First-principles data

| Formula | Space group | System | measured | Functional | Remark | Result |
|---|---|---|---|---|---|---|
| PdNiGeSi | Pmm2 | (110) surface, 4.7 Å film | - | DFT (r2SCAN) | - | calculated band gap 0.00 eV |
| Fe3CoB2 | Fmm2 | - | - | DFT (LDA) | - | ΔE_f -0.40 eV atom⁻¹ |
| SiGe5 | I-4m2 | neutral vacant Ge site (site 3 of 3), Ge-rich environment, 30 atoms per supercell | - | DFT (PBE) | doubtful: it includes the strain energy of another functional's geometry | E_f 2.28 eV |
| ordered Sn0.2Si0.8C | R3m | - | - | PET-MAD-S 1.6 (machine-learned potential) | - | volume 11.5 Å³ per atom |
| Fe5Ni | Cmmm | - | - | MEAM (force field) | - | volume 11.7 Å³ per atom |
| ordered HfS1.5Se0.5 | P3m1 | neutral vacant S site (site 2 of 3), 24-atom supercell, referenced to the pure elements | - | PET-OMat-S+D3(BJ) (machine-learned potential) | - | E_f 4.04 eV |
| PdSe | P-3m1 | neutral Se-on-Pd antisite defect, Se-rich environment, 36 atoms per supercell | - | DFT (r2SCAN) | - | E_f 1.36 eV |
| Cd2HgZnSe4 | P3m1 | neutral Zn vacancy, 32-atom cell, from the pure elements | - | PET-MAD-S 1.6 (machine-learned potential) | - | E_f 3.20 eV |
| InTe | P63/mmc | - | InTe (I4/mcm): formation enthalpy -17.2 kcal/mol (298 K) | PET-OMat-S+D3(BJ) (machine-learned potential) | - | ΔE_f -0.29 eV atom⁻¹ |
| Sc2BiO4Cl | P4/mmm | - | - | MACE-MPA-0 (machine-learned potential) | - | C44 10.68 GPa |
| SnO2 | I-42d | - | SnO2 (P42/mnm): band gap 3.6 eV (n-type) | HSE06@PBE | - | calculated band gap 3.79 eV |
| CsAl3 | F222 | Pb substituting for Al (4-fold site), 1 in 18 | - | DFT (r2SCAN) | - | lattice parameter along the a axis 9.258 angstrom; cell length b 9.307 angstrom; c-axis lattice parameter 15.89 angstrom; average distance from the dopant site to its 4 nearest neighbors 2.808 angstrom; volumetric strain based on volume per atom 1.854 % |